BaTiH4 [R-3m]; HSE06 hybrid DFT (remark: doubtful: it includes the strain energy of another functional's geometry); ΔHf -0.2 eV per atom
Cd8SeSTe6 [Pm]; PET-OMAD-S (machine-learned potential); ΔHf -0.4 eV per atom
Co4CuAg5Al4 [P-1]; MACE-MPA-0 (machine-learned potential); ΔHf 0.0 eV per atom
CaHfNi2 [P4/mmm]; optPBE-vdW; ΔHf -0.4 eV per atom
NaAg2InCl6 [R3]; MACE-MPA-0 (machine-learned potential); ΔHf -1.1 eV per atom
Mg4Rh5Zn [P4/mmm]; r2SCAN+SOC (remark: doubtful: it includes the strain energy of another functional's geometry); ΔHf -0.5 eV per atom
Pb2CdS3 [Immm]; HSE06 hybrid DFT (remark: doubtful: it includes the strain energy of another functional's geometry); ΔHf -0.6 eV per atom
AcLaTl2Te4 [P2/m]; r2SCAN meta-GGA; ΔHf -1.4 eV per atom
Ga2Si2O7 [C2/m]; SevenNet-l3i5 (machine-learned potential); ΔHf -2.3 eV per atom
tetragonal yttrium niobate; vdW-DF2 (remark: doubtful: it includes the strain energy of another functional's geometry); ΔHf -3.6 eV per atom
K2Pd2CoS4 [Fmmm]; HSE06 hybrid DFT (remark: doubtful: it includes the strain energy of another functional's geometry); ΔHf -0.9 eV per atom
AgCu [P21/m]; GAM (remark: doubtful: it includes the strain energy of another functional's geometry); ΔHf 0.1 eV per atom
Zr2Ti4CrN7 [I4/mmm]; GGA-PBEsol (remark: not the ground state); ΔHf -1.7 eV per atom
Ca3Ag2Zn [Cmmm]; rev-vdW-DF2 (remark: doubtful: it includes the strain energy of another functional's geometry); ΔHf -0.3 eV per atom
Hg3Zn3SeS3Te2 [Cm]; vdW-DF-C09 (remark: doubtful: it includes the strain energy of another functional's geometry); ΔHf -0.4 eV per atom
Hf2Te3SCl4 [Cm]; r2SCAN+D3(BJ); ΔHf -1.4 eV per atom
CaRuP [P4/nmm]; DFT-LDA (remark: doubtful: it includes the strain energy of another functional's geometry); ΔHf -0.9 eV per atom
Y4NbN5 [I4]; PET-OMat-S (machine-learned potential); ΔHf -1.6 eV per atom
MgLaIrGe2 [I-4m2]; BEEF-vdW (remark: doubtful: it includes the strain energy of another functional's geometry); ΔHf -0.6 eV per atom
Sr6AsP3 [Cm]; PET-OMAD-S (machine-learned potential); ΔHf -1.1 eV per atom
Y2CBrCl [P1]; DFT-LDA (remark: doubtful: it includes the strain energy of another functional's geometry); ΔHf -1.7 eV per atom
Hf3Ti5N8 [R-3m]; r2SCAN meta-GGA; ΔHf -1.9 eV per atom
Hg3ZnS4 [Cm]; MACE-MPA-0 (machine-learned potential); ΔHf -0.3 eV per atom
Sc4ZrTaCo6 [I4/mmm]; optPBE-vdW; ΔHf -0.4 eV per atom